Task: estimate the ωB97M-V//ωB97X-D3(BJ) result for the gas-phase ion-pair formation e⁻ + AsMe2(NHMe) → AsMe2⁻ + NHMe⁺ (rearranged) + e⁻ (remark: not checked against measurements).
Answer: thermodynamic energy threshold E_thr at 0 K 7.96 eV

Task: estimate the LAK on r²SCAN geometries result for a Ga atom (bonded to 5 O; 3.79 Å from the defect) at an O vacancy (charge 0; the missing O was bonded to 1 In and 2 Ga; nearest metals Ga at 1.6 Å, In at 1.6 Å, Ga at 2.7 Å, Ga at 3.0 Å and In at 3.2 Å) in amorphous In-Ga oxide (In:Ga = 1:1) (remark: such values missed their lab check; a learned potential made the glass).
Answer: quadrupole interaction constant C_Q of the ⁷¹Ga nucleus -14.2 MHz

Task: estimate the r²SCAN-D4//ωB97X-D3(BJ) result for gaseous InF2Br (name: bromodifluoroindium) (remark: not checked against measurements).
Answer: ionisation energy (vertical) 11.51 eV, adiabatic ionisation potential (AIP) 10.99 eV, vertical electron affinity 1.36 eV, adiabatic electron affinity Eea 2.53 eV and vertical detachment energy of the anion 3.46 eV

Task: estimate the rev-vdW-DF2 result for C/C49-TiSi₂(021) (atomic adlayer, Si-terminated substrate, a < c < b) (1.36 nm² cell) (remark: the surface itself rearranges).
Answer: eΦ at an adsorbate coverage of 9.6 per nm² 4.64 eV, mean Bader partial charge summed over each adsorbate, at 9.6 adsorbates per square nanometer -2.30 e, eΦ at an adsorbate coverage of 11.1 per nm² 4.69 eV and mean Bader partial charge summed over each adsorbate, at 11.1 adsorbates per square nanometer -2.26 e

Q: What does r²SCAN+rVV10 give for O₂ on clean Ni(111) (coverage 1.20 per nm², intact) (remark: at best metastable, as a reacted form is lower in r2SCAN+rVV10)?
A: The shortest O-Ni bond length between adsorbate and surface is 1.82 Å and the largest change in O–O bond distance upon adsorption is 0.249 Å.

Q: What does r²SCAN on HSE06 geometries give for interstitial O next to interstitial O in alpha-quartz SiO2 in P3221 (charge 0, spin 1, about C1 symmetry, nucleus: O with 1 O at 1.20 Å, part of the defect and with the most spin)?
A: The ¹⁷O NQCC is -8.72 MHz and the ∫(ρ↑ − ρ↓) dV over the atom's Voronoi cell is 0.988 electrons.

Q: What does DFT-r2SCAN give for aluminum-site carbon paired with aluminum-site silicon in alpha-aluminium oxide in R3̄c (charge +2, C3 symmetry, local vibrational mode: the 2nd highest of 2, mostly of atoms other than the defect's C and Si) (remark: its lab check passed, but had no case like this)?
A: The harm. freq. is 1047 1/cm and the vibrational wavenumber in the harmonic approximation using a cell with 80 sites and a single k point is 1042 1/cm.

Task: estimate the HSE06-D3//r²SCAN+rVV10 result for adsorbed Si₂Cl₆ on the hydroxylated (1̄11) surface of monoclinic HfO₂, with 2.3 terminal and 2.3 bridging OH groups per nm² (coverage 0.76 per nm², intact) (remark: not checked against measurements; partly dissociated, with a bond stretched by over 18%; at best metastable, as a reacted form is lower in r2SCAN+rVV10).
Answer: adsorption energy (negative if bound) -2.30 eV

Q: What does DFT-r2SCAN give for fcc Cu Σ3(112)[11̄0] symmetrical tilt grain boundary with In solute (one solute atom per 0.63 nm²) (remark: not checked against measurements)?
A: The solute segregation energy at the fracture surface, lowest-energy site of both surfaces, relative to a substitutional site in bulk Cu (negative means attraction to the surface) is -1.29 eV.

Q: What does RPBE//r²SCAN+rVV10 give for H2 adsorbed on θ-TaN(0001), with a full layer of NH in the places of the next N (0.89 nm² cell) (remark: not checked against measurements; its electronic state is in doubt)?
A: The molecular adsorption energy (negative if bound) is 0.04 eV.

Task: estimate the RPBE on r²SCAN geometries result for one impact of a neutral 6.8 eV Xe atom on clean Pt(111) (incident at 30° from the normal, on a line that passes 1.27 Å from Pt at the top and 1.59 Å from Pt at the top, slab at 0 K, at the moment of the greatest force on the projectile) (remark: not checked against measurements; one trajectory, not a mean).
Answer: potential energy relative to the slab at rest and the projectile at infinity 4.36 eV

Task: estimate the transition-state theory on r²SCAN+rVV10 result for (1-ethyl-1,4-cyclohexadiene)(ethylbenzene)ruthenium adsorbed on a full inhibitor layer of trimethoxy(propyl)silane (bound by Si(nPr)(OMe)3 → SiC5H13O2* + CH3O*; 1.7 per nm²), less one molecule per cell, on clean TiN (100) facet (1.78 nm² cell) (remark: not checked against measurements; with estimated vibrations).
Answer: Arrhenius desorption activation energy of the intact molecule at 250 °C 1.08 eV, log10 of the prefactor of molecular desorption in s⁻¹ at 250 °C 19.1, log10 of the molecular desorption rate constant in s⁻¹ at 150 °C 6.2, log10 of the molecular desorption rate constant in s⁻¹ at 250 °C 8.7 and log10 of the molecular desorption rate constant in s⁻¹ at 350 °C 10.3

Q: What does ωB97M-V/SMD//B3LYP-D4 give for Hf-O bond breaking by H₃PO₄(aq) in HfO₂ modeled as a Hf(OH)₃-OHf(OH)₃ cluster (3 further explicit waters, etchant at 1 mol/L, a path on which the metal first binds the new group) (remark: this method missed its lab check; a lower path may exist; the metal has fewer neighbors than in many solids, so may react far more easily than its film; the metal may hold too few waters; ωB97M-V's barriers on metals are below measured ones; forms with a further bridge, which can be much lower, were left out)?
A: The gas-phase electronic energy component of the Gibbs free energy of activation at 25 °C is 87.9 kJ mol⁻¹, the solvation contribution to the Gibbs free energy of activation (implicit solvent, 25 °C) is -19.5 kJ mol⁻¹, the zero-point correction to the Gibbs free energy barrier at 25 °C is -11.8 kJ mol⁻¹, the finite-temperature enthalpy correction to the Gibbs free energy barrier (without ZPVE) at 25 °C is 0.7 kJ mol⁻¹ and the −TΔS contribution to ΔG‡ at 25 °C is -3.0 kJ mol⁻¹.

Q: What does DFT-r2SCAN give for an O atom (bonded to 2 In, 1 Ga and 1 Zn; 3.67 Å from the defect) at interstitial H (charge +1; as a hydroxyl; nearest metals In at 2.4 Å, In at 2.5 Å, Ga at 2.6 Å, In at 2.8 Å and In at 3.0 Å) in amorphous In-Ga-Zn oxide (In:Ga:Zn = 2:1:1) (remark: such values missed their lab check; a learned potential made the glass)?
A: The ¹⁷O NMR quadrupolar coupling parameter C_Q is -2.18 MHz and the asymmetry parameter of the nuclear quadrupole interaction is 0.88.

Q: What does BEEF-vdW on rescaled rev-vdW-DF2 geometries give for a single Zn_Al defect 4.0 Å beneath the Al-terminated Al₃Ta(110) surface (remark: the same calculation in rev-vdW-DF2 missed its lab check on pure metals)?
A: The energy to replace one aluminum atom with zinc using the elemental solids as reservoirs is 0.38 eV.

Task: estimate the ωB97M-V//ωB97X-D3(BJ) result for gaseous InCl(OPh) (name: chloro(phenoxo)indium) (remark: not checked against measurements).
Answer: adiabatic ionization energy (AIE) including structural rearrangement of the cation 7.43 eV

Task: estimate the TASK on r²SCAN geometries result for W-substituted InGaZnO₄ (R3m, 25% of the In sublattice, 3.1×10²¹ cm⁻³) (crystal with Ga and Zn in separate layers, periodic array of neutral dopants, at the undoped r2SCAN lattice, no spin-orbit coupling) (remark: the same calculation in HSE06 missed its lab check; dopant states pin the Fermi level, so the carrier count is an estimate).
Answer: computed shift in bandgap energy from the undoped to the doped crystal (host-like band edges) 0.317 eV

Task: estimate the PBEsol ΔSCF on r²SCAN geometries result for a nitrogen antisite on the oxygen site in orthorhombic disilicon dinitride oxide in Cmc2₁ (charge -1, atom: Si with 4 N at 1.62 to 1.77 Å, 1.6 Å from the defect) (remark: such values missed their lab check; the frozen core may make Si's shifts 10 to 20% too large).
Answer: Si 2p XPS chemical shift relative to the defect-free host -1.86 eV

Q: What does HSE06 on r²SCAN geometries give for an O atom (bonded to 1 In, 1 Ga and 1 Zn; 3.24 Å from the defect) at interstitial H (charge -1; as a hydroxyl; nearest metals Zn at 2.6 Å, In at 2.7 Å, In at 2.7 Å, Ga at 3.0 Å and Ga at 3.3 Å) in low-density a-InGaZnO₄ (ρ = 5.24 g/cm³) (remark: such values missed their lab check; a learned potential made the glass; metals trap two of the electrons, and in HSE06 such forms are almost never as stable as charge +1; includes a lasting rearrangement of the glass)?
A: The ¹⁷O NMR quadrupolar coupling parameter C_Q is 5.02 MHz.

Task: estimate the harmonic transition-state theory on optB88-vdW//rev-vdW-DF2 result for the reaction cyclo[CCCH2CHCHCHCH2CH]* + O* → cyclo[CCCH2CHCHCCH2CH]* + OH* on Rh(211) (remark: the same calculation in rev-vdW-DF2 missed its lab check on barriers).
Answer: log10 of the site-normalized forward rate constant in s⁻¹ at unit coverages, 200 °C -7.6, log10 of the site-normalized forward rate constant in s⁻¹ at unit coverages, 300 °C -4.0, log10 of the site-normalized forward rate constant in s⁻¹ at unit coverages, 400 °C -1.5 and 300 °C reverse rate constant per site at unit coverages, log10(k/s⁻¹) -1.8

Q: What does transition-state theory on CCSD(T)//PBE0-D3(BJ) give for the gas-phase reaction PH3 + H2O → PH2(OH) + H2 (remark: not checked against measurements; the barrier from the reactants' complex may be much higher)?
A: The decadic logarithm of the rate per molecule (s⁻¹) at T = 200 °C with 100 Pa of the co-reactant is -28.5, the decadic logarithm of the rate per molecule (s⁻¹) at T = 300 °C with 100 Pa of the co-reactant is -22.9 and the decadic logarithm of the rate per molecule (s⁻¹) at T = 400 °C with 100 Pa of the co-reactant is -19.0.

Q: What does dielectric-dependent range-separated hybrid r²SCAN give for F atom adsorbed on the surface of a freestanding 1T-ZrS₂ monolayer?
A: The stable charge state at midgap Fermi level is -1 e, the highest thermodynamically stable charge state is 1 e and the most negative stable charge state is -1 e.

Task: estimate the PBEsol on r²SCAN geometries result for 1/3[11̄00](0001) slip in hexagonal indium(III) nitride in P6₃mc (in the glide set, under 2% compressive biaxial strain in the plane) (remark: not checked against measurements).
Answer: unstable stacking energy, atoms relaxed only perpendicular to the fault plane 1493 mJ/m² and γ-surface energy at the full slip vector, atoms relaxed only perpendicular to the slip plane 54.5 mJ/m²

Task: estimate the r²SCAN with HSE06 band edges result for Cr on Ba's site in tetragonal BaTiO3 in P4mm (remark: the perfect host is probably unstable at 0 K; such peaks were too low in GaN; this method missed its lab check on levels).
Answer: Eem (radiative e⁻ capture, initial charge +2) 0.93 eV